Calculated properties

When Ni2Te3Se (space group C2/m) is calculated with r2SCAN+rVV10, the V/N is 22 Å³ per atom. When orthorhombic BaAc2NpN5 (space group #71) is calculated with r²SCAN, the average atomic basin volume of barium from Bader analysis is 26.5 Å³, the average atomic basin volume of actinium from Bader analysis is 23.4 Å³, the average atomic basin volume of neptunium from Bader analysis is 13.8 Å³ and the average atomic basin volume of nitrogen from Bader analysis is 16.0 Å³.